Simulation summary

When potassium thallium protactinium sulfide (KTl$_{2}$Pa$_{3}$S$_{8}$) (R3m) is calculated with r²SCAN+rVV10, the magnetic moment per atom is 0.1 Bohr magnetons per atom.
We ran r2SCAN on Ag2F5 (C2/c) and found that its magnetic moment per atom is 0.0 Bohr magnetons per atom.
We ran r2SCAN on lithium tin ruthenium oxide (LiSnRuO$_{4}$) (Imma) and found that its magnetic moment per atom is 0.0 Bohr magnetons per atom.
We ran r²SCAN+U on strontium nickel vanadium oxide (SrNi$_{2}$V$_{2}$O$_{8}$) (R$\bar{3}$) and found that its magnetic moment per atom is 0.0 Bohr magnetons per atom.